Compound & Space group & System & Functional & Conduction-band effective mass [mₑ] \\
\hline
NaAsS$_{2}$ & #15 & - & DFT (LDA) & 0.40 \\
disodium chromate & #121 & - & r2SCAN+rVV10 & 3.14 \\
ordered Cd$_{0.5}$Hg$_{0.5}$Te & #14 & 2D form, 2 layers & rVV10 & 0.13 \\
LaH$_{2}$I & #164 & - & PBEsol+D3 & 0.79 \\